DFT results

formula	symmetry	system	functional	remark	result	expt.
GaB$_{2}$N$_{3}$	#44	-	r2SCAN	-	volume per atom 7.5 A^3/atom	-
monoclinic zirconia	#14	-	LDA	doubtful: it includes the strain energy of another functional's geometry	formation energy from the elements -3.88 eV per atom	formation enthalpy -1097.5 kJ/mol, or -3.7916 eV/atom (baddeleyite, 298 K)
SnPb$_{2}$Mg$_{3}$Se$_{6}$	#12	-	MACE-MPA-0 (machine-learned potential)	-	volume per atom 25.2 A^3/atom	-
K$_{4}$OI$_{2}$ (100) surface	#139	8.0 Å slab	PBE	-	IP 2.92 eV	-
HgCdSeTe	#160	neutral Se$_{\mathrm{Te}}$, supercell size: 28 atoms, reference: pure elements	PET-OMAD-S (machine-learned potential)	-	defect formation energy -0.25 eV	-
Fe$_{3}$Cu	#221	-	PET-OMat-S (machine-learned potential)	-	maximum zone-centre phonon frequency ω$_{max}$ of the modelled cell 286.5 cm-1; mixing energy relative to Fe and Cu in the Fm$\bar{3}$m structure 45.57 meV per atom	-
GeSb2Se4	R3m	-	PET-OMat-S (machine-learned potential)	doubtful: it includes the strain energy of another functional's geometry	formation energy from the elements -0.23 eV per atom	-
WVN$_{2}$	#164	-	PET-MAD-S 1.6 (machine-learned potential)	-	volume per atom 9.4 A^3/atom	-
ScIn$_{2}$Cu$_{3}$O$_{6}$ (010) surface	#12	4.9 Å slab	r2SCAN	-	surface energy σ 1.13 J m⁻²	-
cubic perovskite strontium metasilicate	-	neutral V$_{\mathrm{O}}$, supercell size: 40 atoms, reference: pure elements	MACE-MPA-0 (machine-learned potential)	-	defect formation energy 5.95 eV	-
AuScSSe	#156	sheet, 1L nanosheet	vdW-DF-cx	doubtful: it includes the strain energy of another functional's geometry	formation energy from the elements -0.86 eV per atom	-
HgZnSeTe	P3m1	(11-20) surface, 12.9 Å film	HSE03	-	calculated electronic band gap 1.26 eV	-
In$_{4}$NP$_{2}$As (11$\bar{2}$0) surface	#160	10.1 Å slab	RPBE	doubtful: it includes the strain energy of another functional's geometry	surface energy σ 0.26 J m⁻²	-
K$_{2}$HgO$_{2}$ (100) surface	#139	7.8 Å slab	PBE+D3(BJ)	-	IP 2.78 eV	-
Na$_{3}$HF$_{2}$ (100) surface	#12	10.0 Å slab	PW91	doubtful: it includes the strain energy of another functional's geometry	surface energy σ 0.52 J m⁻²	-
IrCoGeSi	P21	-	PBEsol	-	formation energy from the elements -0.45 eV per atom	-
VPt$_{3}$	#221	-	LDA (VWN)	-	magnetization M 0.31 Bohr magnetons per atom	saturation moment per atom 0.0253 μB (Cu3Au type, atomically ordered)
delta-tungsten mononitride (11$\bar{2}$0) surface	#187	7.2 Å slab	LDA	doubtful: it includes the strain energy of another functional's geometry	surface energy σ 2.43 J m⁻²	-
MgCdZnO$_{3}$ (11$\bar{2}$0) surface	#156	10.0 Å slab	PBEsol	-	surface energy σ 0.93 J m⁻²	-
MgZnSi$_{2}$N$_{4}$	#4	S$_{\mathrm{N}}$ (site 2 of 4), on 1 of 16 sublattice sites	MACE-MPA-0 (machine-learned potential)	-	energy of substitution 1.62 eV	-
gallium arsenide	-	(10-10) film, with a thickness of about 10 Å	PBE	-	IP 4.85 eV	-
dicalcium cuprate (001) surface	#71	12.0 Å slab	PBEsol	-	mean distance to the closest neighbouring atom 2.051 Å; distance between the top and bottom atomic planes of the slab 9.876 Å; shortest interatomic distance 1.890 Å	-
MnFeNi	P3m1	(11-20) surface, 3.6 Å film	LDA	doubtful	magnetization M 1.49 Bohr magnetons per atom	-
HfZrBr$_{2}$Cl$_{6}$	#1	-	r2SCAN	doubtful: it includes the strain energy of another functional's geometry	HfZrCl$_{8}$–HfZrBr$_{8}$ mixing energy (P2 endmembers as reference) 1.207 meV per atom	-